Task: estimate the DFT (r2SCAN) result for S solute at the Σ9 (111)/(-1-15)[1-10] asymmetric tilt GB in fcc Cu (one solute atom per 1.00 nm²) (remark: only its sign was checked against measurements).
Answer: change in ideal work of separation per segregant atom, Rice-Wang thermodynamic model, segregant remaining at its as-fractured site (negative if embrittling) -1.50 eV and Δ(2γ_int), solute left at its as-cleaved site -0.24 J/m^2

Q: What does RPBE give for interstitial N at the coincidence interface of C54 TiSi2(001) with bcc Ta(110) (one solute atom per 1.18 nm², matched at 6:15 surface cells, rotated by 10.7°, Ta strained by 1.6% and 0.2%, with a the shortest axis and c the longest) (remark: the same calculation in r2SCAN missed its lab check; an idealized interface, with no sites tried inside the Ta; the conductor would break within itself first)?
A: The change in Griffith work of interfacial separation per solute atom (Rice-Wang, negative if embrittling), solute on the tantalum fracture surface is -0.60 eV.

Q: What does DFT (r2SCAN) give for Cl substituting for Si at the coincidence interface of Si-terminated CoSi2(111) with N-terminated wurtzite AlN(000-1) (one solute atom per 1.10 nm², matched at 9:13 surface cells, rotated by 13.9°, AlN strained by 0.7% and 0.7%) (remark: this method missed its lab check; an idealized interface, with no sites tried inside the AlN; may not be fully relaxed; the conductor would break within itself first)?
A: The Rice-Wang change in cleavage work per impurity atom (negative when embrittling), impurity left on the CoSi₂ side of the cleaved interface is -1.66 eV and the areal change in work of separation caused by the solute (negative if embrittling), solute on the CoSi₂ fracture surface is -0.24 J/m^2.

Task: estimate the RPBE result for Cl substituting for Ni at the (110) twin boundary in MnP-type NiSi (one solute atom per 0.68 nm²) (remark: not checked against measurements; the fracture surfaces are metastable).
Answer: Rice-Wang ΔW_sep per solute, most favorable free-surface site on either side of the fracture (< 0 embrittling) -5.13 eV

Task: estimate the DFT (PBEsol) result for interfacial Cl at coincident Mo(110)/3C-SiC(111) (Si-terminated) (one solute atom per 0.84 nm², matched at 6:5 surface cells, rotated by 19.5°, SiC strained by 2.3% and 0.2%) (remark: the same calculation in r2SCAN missed its lab check; an idealized interface, with no sites tried inside the SiC; includes a transfer of charge that parted faces wouldn't have).
Answer: Rice-Wang change in cleavage work per impurity atom (negative when embrittling), impurity left on the SiC side of the cleaved interface -3.87 eV

Task: estimate the DFT (r2SCAN) result for interstitial N at the (131) twin boundary in C54 TiSi2 (one solute atom per 0.73 nm², with a the shortest axis and c the longest) (remark: not checked against measurements).
Answer: change in ideal work of separation per segregant atom, Rice-Wang thermodynamic model, segregant remaining at its as-fractured site (negative if embrittling) -0.84 eV, Δ(2γ_int), solute left at its as-cleaved site -0.18 J/m^2 and interstitial-solute surface segregation energy, bulk TiSi₂ reference, as-cleaved solute position (negative for favorable segregation) -1.83 eV

Q: What does RPBE give for Ta at the coincidence interface of Mo(110) with Ta-terminated WC-type TaN(0001) (one solute atom per 1.05 nm², matched at 15:14 surface cells, rotated by 0.4°, TaN strained by 1.4% and -0.7%) (remark: the same calculation in r2SCAN missed its lab check; an idealized interface, with no sites tried inside the TaN)?
A: The change in Griffith work of interfacial separation per solute atom (Rice-Wang, negative if embrittling), solute on the molybdenum fracture surface is -0.04 eV.

Q: What does DFT (r2SCAN) give for interfacial B at coincident Mo(001)/TiN(001) (one solute atom per 0.79 nm², matched at 8:9 surface cells, rotated by 45°, TiN strained by -0.7% and -0.7%) (remark: this method missed its lab check; an idealized interface, with no sites tried inside the TiN)?
A: The change in Griffith work of interfacial separation per solute atom (Rice-Wang, negative if embrittling), solute on the molybdenum fracture surface is -0.40 eV and the change in work of separation per unit area (solute on the Mo fracture surface) is -0.08 J/m^2.

Task: estimate the DFT (r2SCAN) result for S in place of an interfacial Sc atom in the Al₃Sc(111)/Ti(0001) coincidence cell (one solute atom per 0.87 nm², matched at 1:4 surface cells, rotated by 0°, Ti strained by -1.6% and -1.6%) (remark: this method missed its lab check; an idealized interface, with no sites tried inside the Ti; the conductor would break within itself first).
Answer: change in Griffith work of interfacial separation per solute atom (Rice-Wang, negative if embrittling), solute on the titanium fracture surface -1.07 eV and change in work of separation per unit area (solute on the Ti fracture surface) -0.20 J/m^2

Q: What does DFT (PBEsol) give for the Σ3 [1-10](112) symmetric tilt grain boundary in RhAl of CsCl type, doped with O on an interstitial site (one solute atom per 0.87 nm²) (remark: not checked against measurements)?
A: The Rice-Wang ΔW_sep per solute, most favorable free-surface site on either side of the fracture (< 0 embrittling) is -1.64 eV.

Task: estimate the DFT (r2SCAN) result for Al substituted for Mo at the (211) twin boundary of C11b-type MoSi₂ (one solute atom per 0.85 nm²) (remark: not checked against measurements).
Answer: Rice-Wang ΔW_sep per solute, most favorable free-surface site on either side of the fracture (< 0 embrittling) -1.82 eV, change in work of separation per unit area (solute at its most stable site on either fracture surface) -0.34 J/m^2 and surface segregation energy from a substitutional site in bulk MoSi₂, solute at its most stable site on either fracture surface (negative if bound) -3.52 eV

Q: What does RPBE+D4 give for interfacial N in the Ru(0001)/two-layer graphene coincidence supercell (one solute atom per 0.82 nm², matched at 13:16 surface cells, rotated by 13.9°, graphene strained by -1% and -1%) (remark: the same calculation in r2SCAN missed its lab check; an idealized interface, with no sites tried inside the graphene)?
A: The change in Griffith work of interfacial separation per solute atom (Rice-Wang, negative if embrittling), solute on the ruthenium fracture surface is -0.96 eV.

Task: estimate the DFT (PBEsol) result for interstitial N at the coincidence interface of B20 CoSi(001) with bcc Ta(110) (one solute atom per 1.15 nm², matched at 6:15 surface cells, rotated by 1°, Ta strained by 2.7% and -3.2%) (remark: the same calculation in r2SCAN missed its lab check; an idealized interface, with no sites tried inside the Ta; the interface was relaxed in a higher electronic state; the conductor would break within itself first).
Answer: Rice-Wang change in cleavage work per impurity atom (negative when embrittling), impurity left on the CoSi side of the cleaved interface 2.41 eV

Q: What does DFT (PBEsol) give for interstitial H at the coincidence interface of tetragonal MoSi2(110) with bcc Ta(110) (one solute atom per 1.06 nm², matched at 3:7 surface cells, rotated by 24.7°, Ta strained by 1.4% and -3.1%) (remark: the same calculation in r2SCAN missed its lab check; an idealized interface, with no sites tried inside the Ta; the conductor would break within itself first)?
A: The Rice-Wang change in cleavage work per impurity atom (negative when embrittling), impurity left on the MoSi₂ side of the cleaved interface is 0.11 eV.

Task: estimate the RPBE result for Ti substituting for Cu at the (101)[010] symmetric tilt grain boundary in θ-CuAl2 (one solute atom per 0.92 nm²) (remark: not checked against measurements; a lower structure of the clean boundary exists).
Answer: Rice-Wang ΔW_sep per solute, most favorable free-surface site on either side of the fracture (< 0 embrittling) -0.08 eV

Q: What does DFT (PBEsol) give for Ni at the Σ5 (210)[001] symmetric tilt grain boundary in fcc Ag (one solute atom per 0.75 nm²) (remark: only its sign in r2SCAN was checked against measurements)?
A: The change in ideal work of separation per segregant atom, Rice-Wang thermodynamic model, segregant remaining at its as-fractured site (negative if embrittling) is 0.74 eV.

Q: What does RPBE give for interstitial O at the RuAl(110)/N-terminated TiN(111) interface (one solute atom per 1.64 nm², matched at 13:21 surface cells, rotated by 11.3°, TiN strained by 1.7% and -1.2%) (remark: the same calculation in r2SCAN missed its lab check; an idealized interface, with no sites tried inside the TiN)?
A: The Rice-Wang change in cleavage work per impurity atom (negative when embrittling), impurity left on the TiN side of the cleaved interface is 0.03 eV.

Task: estimate the RPBE result for N at the Σ5 symmetric tilt grain boundary on the (210) plane with [001] tilt axis in fcc Rh (one solute atom per 0.81 nm²) (remark: only its sign in r2SCAN was checked against measurements).
Answer: Rice-Wang ΔW_sep per solute, most favorable free-surface site on either side of the fracture (< 0 embrittling) -1.21 eV

Task: estimate the r2SCAN+rVV10 result for P substituting for Sc at the coincidence interface of Al3Sc(111) with two sheets of graphene (one solute atom per 0.87 nm², matched at 3:16 surface cells, rotated by 30°, graphene strained by 1.8% and 1.8%) (remark: the same calculation in r2SCAN missed its lab check; an idealized interface, with no sites tried inside the graphene).
Answer: Rice-Wang change in cleavage work per impurity atom (negative when embrittling), impurity left on the Al₃Sc side of the cleaved interface -0.16 eV and areal change in work of separation caused by the solute (negative if embrittling), solute on the Al₃Sc fracture surface -0.03 J/m^2

Task: estimate the RPBE result for the Ti-doped (11-22)[1-100] symmetric tilt GB in hcp Ru (one solute atom per 0.95 nm²) (remark: only its sign in r2SCAN was checked against measurements).
Answer: Rice-Wang ΔW_sep per solute, most favorable free-surface site on either side of the fracture (< 0 embrittling) -0.17 eV

Q: What does DFT (r2SCAN) give for interstitial N at the coincidence interface of B20 CoSi(001) with Ru(0001) (one solute atom per 0.96 nm², matched at 5:15 surface cells, rotated by 11.6°, Ru strained by 2.5% and -1.4%) (remark: this method missed its lab check; an idealized interface, with no sites tried inside the Ru; the host has moments that may be an artifact; the interface was relaxed in a higher electronic state; the conductor would break within itself first)?
A: The change in Griffith work of interfacial separation per solute atom (Rice-Wang, negative if embrittling), solute on the ruthenium fracture surface is -2.16 eV and the change in work of separation per unit area (solute on the Ru fracture surface) is -0.36 J/m^2.

Task: estimate the r2SCAN+rVV10 result for interstitial C at the coincidence interface of tetragonal MoSi2(110) with two sheets of graphene (one solute atom per 0.71 nm², matched at 4:13 surface cells, rotated by 13.9°, graphene strained by 2.1% and 1.8%) (remark: the same calculation in r2SCAN missed its lab check; an idealized interface, with no sites tried inside the graphene; may not be fully relaxed).
Answer: Rice-Wang change in cleavage work per impurity atom (negative when embrittling), impurity left on the MoSi₂ side of the cleaved interface -0.25 eV and areal change in work of separation caused by the solute (negative if embrittling), solute on the MoSi₂ fracture surface -0.06 J/m^2

Q: What does RPBE give for S substituted for Si at the (211) twin boundary of C11b-type WSi₂ (one solute atom per 0.85 nm²) (remark: not checked against measurements)?
A: The change in ideal work of separation per segregant atom, Rice-Wang thermodynamic model, segregant remaining at its as-fractured site (negative if embrittling) is -1.74 eV.

Q: What does RPBE give for the NiAl(110)/O-terminated α-quartz SiO₂(0001) coincidence interface with Cl substituted on Al sites (one solute atom per 1.74 nm², matched at 15:8 surface cells, rotated by 30°, SiO2 strained by 2.9% and 0.8%) (remark: the same calculation in r2SCAN missed its lab check; an idealized interface, with no sites tried inside the SiO2; the partner has distorted; a lower, rearranged form isn't counted; the conductor would break within itself first; the fracture surfaces are metastable; the bare oxygen-rich face may have a lower form)?
A: The Rice-Wang change in cleavage work per impurity atom (negative when embrittling), impurity left on the NiAl side of the cleaved interface is -2.38 eV.

Q: What does RPBE give for Sn segregant at the Al-terminated Mo(110)/α-Al₂O₃(0001) coincidence interface (one solute atom per 0.77 nm², matched at 11:4 surface cells, rotated by 7.1°, Al2O3 strained by 2.4% and -3.9%) (remark: the same calculation in r2SCAN missed its lab check; an idealized interface, with no sites tried inside the Al2O3; the cell's two interfaces act on each other across the thin layer)?
A: The change in Griffith work of interfacial separation per solute atom (Rice-Wang, negative if embrittling), solute on the molybdenum fracture surface is -1.80 eV.

Q: What does rev-vdW-DF2 give for interstitial F at the coincidence interface of C54 TiSi2(001) with two sheets of graphene (one solute atom per 0.59 nm², matched at 1:4 surface cells, rotated by 0.1°, graphene strained by -2.8% and -3.4%, with a the shortest axis and c the longest) (remark: the same calculation in r2SCAN missed its lab check; an idealized interface, with no sites tried inside the graphene)?
A: The Rice-Wang change in cleavage work per impurity atom (negative when embrittling), impurity left on the TiSi₂ side of the cleaved interface is -0.93 eV.

Task: estimate the RPBE result for Cl substituting for Mo at the coincidence interface of tetragonal MoSi2(110) with β-Si3N4(0001) (one solute atom per 0.53 nm², matched at 3:1 surface cells, rotated by 29.9°, Si3N4 strained by 3.1% and 2.8%) (remark: the same calculation in r2SCAN missed its lab check; an idealized interface, with no sites tried inside the Si3N4; the fracture surfaces are metastable; includes a transfer of charge that parted faces wouldn't have).
Answer: Rice-Wang change in cleavage work per impurity atom (negative when embrittling), impurity left on the Si₃N₄ side of the cleaved interface -1.16 eV

Q: What does DFT (PBEsol) give for B substituting for Si at the coincidence interface of C54 TiSi2(001) with Si-terminated 3C-SiC(111) (one solute atom per 0.59 nm², matched at 3:7 surface cells, rotated by 10.7°, SiC strained by 1.6% and 1%, with a the shortest axis and c the longest) (remark: the same calculation in r2SCAN missed its lab check; an idealized interface, with no sites tried inside the SiC)?
A: The Rice-Wang change in cleavage work per impurity atom (negative when embrittling), impurity left on the TiSi₂ side of the cleaved interface is -0.78 eV.

Task: estimate the RPBE result for bcc Mo Σ3 (111)[1-10] symmetric tilt grain boundary containing N solute (one solute atom per 0.69 nm²) (remark: only its sign in r2SCAN was checked against measurements).
Answer: Rice-Wang ΔW_sep per solute, most favorable free-surface site on either side of the fracture (< 0 embrittling) 0.05 eV

Task: estimate the RPBE result for the Σ5 (310)[001] symmetric tilt grain boundary in CsCl-type RuAl containing interstitial F (one solute atom per 0.84 nm²) (remark: not checked against measurements).
Answer: change in ideal work of separation per segregant atom, Rice-Wang thermodynamic model, segregant remaining at its as-fractured site (negative if embrittling) -2.89 eV

Task: estimate the RPBE result for Co at the Σ9 symmetric tilt boundary with GB plane (114) and tilt axis [1-10] in bcc W (one solute atom per 0.85 nm²) (remark: only its sign in r2SCAN was checked against measurements).
Answer: Rice-Wang ΔW_sep per solute, most favorable free-surface site on either side of the fracture (< 0 embrittling) -0.24 eV

Task: estimate the RPBE result for silver at the coincidence-lattice interface of copper (111) with the tantalum-terminated (0001) face of WC-type TaN (one solute atom per 0.66 nm², matched at 4:3 surface cells, rotated by 30°, TaN strained by -0.6% and -0.6%) (remark: the same calculation in r2SCAN missed its lab check; an idealized interface, with no sites tried inside the TaN; the conductor would break within itself first).
Answer: Rice-Wang change in cleavage work per impurity atom (negative when embrittling), impurity left on the TaN side of the cleaved interface -1.02 eV